Calculated properties

compound & symmetry & system & method & remark & specific surface energy [J m⁻²] \\
\hline
Zr$_{2}$Nb$_{2}$C$_{3}$ (zirconium niobium carbide) & #12 & (001) face & r²SCAN & - & 2.3 \\
NaAu$_{4}$F$_{5}$ (sodium gold fluoride) & #87 & (310) face & r2SCAN+rVV10 & perhaps lowered by a distortion & 0.3 \\
(311) intermetallic Ti$_{6}$Fe$_{7}$Al$_{16}$ surface & #225 & - & r²SCAN & - & 2.0 \\
Cu2SiSe3 & Cc & (010) surface & r2SCAN+rVV10 & - & 0.5 \\